According to PBEsol, SiO2 (space group P3121) (α-quartz structure, in biaxial tension in (0001), equal strains in the plane, free along its normal) has an average biaxial true stress at 0.8% equibiaxial strain of 0.62 GPa, an average biaxial true stress at 2% equibiaxial strain of 1.43 GPa, an average biaxial true stress at 4% equibiaxial strain of 2.60 GPa, an average biaxial true stress at 6% equibiaxial strain of 4.50 GPa, an average biaxial true stress at 6.5% equibiaxial strain of 5.17 GPa and an average biaxial true stress at 7% equibiaxial strain of 5.89 GPa.
At the r2SCAN level, cubic molybdenum (Mo) (space group Im-3m, no. 229) (biaxial tension, εxx = εyy, σzz = 0, z ⊥ (111)) shows an average biaxial true stress at 0.8% equibiaxial strain of 3.19 GPa, an average biaxial true stress at 2% equibiaxial strain of 7.96 GPa and an average biaxial true stress at 4% equibiaxial strain of 15.4 GPa.
At the r2SCAN level, hexagonal trisilicon tetranitride (Si3N4) (space group P6_3/m, no. 176) (structure type: β-Si3N4, biaxial loading, εxx = εyy > 0, σzz = 0, z ⊥ (0001)) shows an average biaxial true stress at 12% equibiaxial strain of 45.1 GPa, an average biaxial true stress at 12.8% equibiaxial strain of 45.4 GPa, an average biaxial true stress at 14% equibiaxial strain of 44.9 GPa and an average biaxial true stress at 16% equibiaxial strain of 33.8 GPa.
At the RPBE level, cubic indium(III) phosphide (InP) (space group F-43m, no. 216) (biaxial tension, εxx = εyy, σzz = 0, z ⊥ (100)) shows an average biaxial true stress at 23% equibiaxial strain of 9.66 GPa and an average biaxial true stress at 24% equibiaxial strain of 1.61 GPa.
At the PBEsol level, cubic nickel monoaluminide (NiAl) (space group Pm-3m, no. 221) (biaxial tension, εxx = εyy, σzz = 0, z ⊥ (110)) shows an average biaxial true stress at 0.8% equibiaxial strain of 2.67 GPa, an average biaxial true stress at 2% equibiaxial strain of 6.17 GPa, an average biaxial true stress at 4% equibiaxial strain of 11.1 GPa, an average biaxial true stress at 6% equibiaxial strain of 14.7 GPa, an average biaxial true stress at 8% equibiaxial strain of 17.3 GPa and an average biaxial true stress at 10% equibiaxial strain of 18.9 GPa.
According to RPBE, MoSi2 (space group I4/mmm) (C11b structure, in biaxial tension in (110), equal strains in the plane, free along its normal) (remark: past the first instability in r2SCAN) has an average biaxial true stress at 10% equibiaxial strain of 28.5 GPa, an average biaxial true stress at 12% equibiaxial strain of 30.1 GPa, an average biaxial true stress at 14% equibiaxial strain of 30.9 GPa, an average biaxial true stress at 16% equibiaxial strain of 30.6 GPa and an average biaxial true stress at 18% equibiaxial strain of 28.8 GPa.
According to RPBE, Ir (space group Fm-3m) (in biaxial tension in (110), equal strains in the plane, free along its normal) (remark: past the first instability in r2SCAN) has an average biaxial true stress at 8% equibiaxial strain of 37.5 GPa, an average biaxial true stress at 10% equibiaxial strain of 41.5 GPa, an average biaxial true stress at 12% equibiaxial strain of 43.8 GPa, an average biaxial true stress at 14% equibiaxial strain of 44.6 GPa, an average biaxial true stress at 16% equibiaxial strain of 44.0 GPa and an average biaxial true stress at 18% equibiaxial strain of 42.4 GPa.
According to r2SCAN, cubic germanium (Ge) (space group Fd-3m, no. 227) (biaxial tension, εxx = εyy, σzz = 0, z ⊥ (111)) has an average biaxial true stress at 12% equibiaxial strain of 11.5 GPa, an average biaxial true stress at 14% equibiaxial strain of 12.1 GPa, an average biaxial true stress at 16% equibiaxial strain of 12.5 GPa, an average biaxial true stress at 18% equibiaxial strain of 12.7 GPa, an average biaxial true stress at 20% equibiaxial strain of 12.7 GPa and an average biaxial true stress at 22% equibiaxial strain of 12.6 GPa.